Simulation summary

layered hexagonal (held flat) AlN with Zn on 16.7% of the cation sites and Hf on 16.7% of the cation sites, clamped to the wurtzite phase's (0001) plane at +3% biaxial strain, one quasi-random Al32Zn8Hf8N48 cell / r²SCAN+rVV10 / effective coordination number of Al: 3.9 / mean bond length of Al: 1.909 Å / effective coordination number of Zn: 4.0 / mean bond length of Zn: 2.025 Å / effective coordination number of Hf: 4.5 / mean bond length of Hf: 2.063 Å